Q: What does LDA give for anatase TiO₂:Al (2 Al replacing Ti, 1 O vacancy, 24-formula-unit cell) (energetically most favorable arrangement found, stress-free (P2/m), referred to the ideal anatase cell with a ≤ b) (remark: the same calculation in r2SCAN+rVV10 missed its lab check)?
A: The fractional soft-mode contribution to ε_ion along b is 0.30.